CaGa2O4 (calcium gallium oxide) (Pna21), O_i; r2SCAN with HSE06 band edges; number of unpaired electrons (q = +2): 2; number of unpaired electrons (q = +1): 1; number of unpaired electrons (q = 0): 0.00; number of unpaired electrons (q = -1): 1; number of unpaired electrons (q = -2): 0.00
CdAg2SiS4 (Pmn21), Vac_Si; r2SCAN with HSE06 band edges (remark: further charges may be stable); emission FWHM at 300 K for hole capture in charge state -2: 0.29 eV
zinc-blende Si0.5Ge0.5, Ga_Si–F_i complex, ordered alloy phase; HSE06 (remark: Ga_Si–F_i(0) can rearrange into a lower defect; Ga_Si–F_i can rearrange into a lower defect); (2-/0) charge transition level above the VBM: 0.76 eV; (2-/0) charge transition level below the CBM: 0.33 eV
SrWO4 (strontium tungsten oxide) (P4/nbm), F_O, under the most favorable growth conditions for the defect; r2SCAN with HSE06 band edges (remark: further charges may be stable); defect formation energy E^f for a mid-gap Fermi level: 0.25 eV
cubic NiRbF3(210) surface (Pm-3m), a half-occupied layer of RbF termination above NiF2, from the bulk band edges; HSE06; VBM depth below vacuum: 7.31 eV
α-GdB3O6(11-1) surface, B (out of BO) termination above a half-occupied layer of O, B, O (out of BO) and O, from the bulk band edges; HSE06; E_vac − E_CBM: 0.80 eV
Fe0.492Pt0.508 (Fm-3m), randomly mixed alloy; r²SCAN; ΔH_f: -0.23 eV per atom
hexagonal La2O3 (P-3m1), Ge_La–Hf_La complex; r²SCAN (remark: the host may rearrange around Ge_La–Hf_La(0)); (0/2+) charge transition level above the VBM: 2.54 eV